Calculations on La2GaAl2Si in P-6m2 with DFT-r2SCAN (remark: metallic, and in good metals electrons carry most of the heat) yield a K/G of 1.30, a longitudinal wave speed cL of 5.53 km/s, a transverse sound velocity of 3.41 km/s, a mean sound velocity vm of 3.76 km/s, a Debye temperature θD of 389 K and a minimum phonon thermal conductivity of 0.83 W/m-K.

With DFT-r2SCAN, we obtain for Zn2Te2O7 in P1 a K/G of 1.91, a longitudinal wave speed cL of 4.51 km/s, a transverse sound velocity of 2.50 km/s, a mean sound velocity vm of 2.79 km/s, a Debye temperature θD of 349 K and a minimum phonon thermal conductivity of 0.94 W/m-K.

Calculations on BiLa2Rh2 in P4/mbm with DFT-r2SCAN (remark: metallic, and in good metals electrons carry most of the heat) yield a K/G of 3.93, a longitudinal wave speed cL of 3.51 km/s, a transverse sound velocity of 1.53 km/s, a mean sound velocity vm of 1.73 km/s, a Debye temperature θD of 178 K and a minimum phonon thermal conductivity of 0.44 W/m-K.

With DFT-r2SCAN, we obtain for Cr11NiS16 in P-1 a K/G of 1.69, a longitudinal wave speed cL of 5.98 km/s, a transverse sound velocity of 3.44 km/s, a mean sound velocity vm of 3.82 km/s, a Debye temperature θD of 444 K and a minimum phonon thermal conductivity of 1.1 W/m-K.

With DFT-r2SCAN, we obtain for ordered Mg1.5Zn1.5Al4 in Immm (remark: metallic, and in good metals electrons carry most of the heat) a K/G of 2.93, a longitudinal wave speed cL of 5.47 km/s, a transverse sound velocity of 2.65 km/s, a mean sound velocity vm of 2.98 km/s, a Debye temperature θD of 341 K and a minimum phonon thermal conductivity of 0.89 W/m-K.

Calculations on Y6As2P3Se in C2/m with DFT-r2SCAN (remark: metallic, and in good metals electrons carry most of the heat) yield a K/G of 1.42, a longitudinal wave speed cL of 5.81 km/s, a transverse sound velocity of 3.51 km/s, a mean sound velocity vm of 3.88 km/s, a Debye temperature θD of 402 K and a minimum phonon thermal conductivity of 0.87 W/m-K.

Calculations on AgCrO8P2 in P-1 with r²SCAN+U yield a K/G of 1.44, a longitudinal wave speed cL of 5.59 km/s, a transverse sound velocity of 3.36 km/s, a mean sound velocity vm of 3.72 km/s, a Debye temperature θD of 480 K and a minimum phonon thermal conductivity of 1.3 W/m-K.

Calculations on C3Ga2Ta5 in R-3m with DFT-r2SCAN (remark: metallic, and in good metals electrons carry most of the heat) yield a K/G of 1.62, a longitudinal wave speed cL of 5.63 km/s, a transverse sound velocity of 3.28 km/s, a mean sound velocity vm of 3.63 km/s, a Debye temperature θD of 454 K and a minimum phonon thermal conductivity of 1.2 W/m-K.